| crystal | symmetry | functional | magnetization [T] | P(EF) [%] |
|---|---|---|---|---|
| Ti2Ni9Al | P4/mmm, #123 | r²SCAN | 0.043 | -70 |
| Mn3Al | Fm-3m, #225 | r²SCAN | 0.74 | -8 |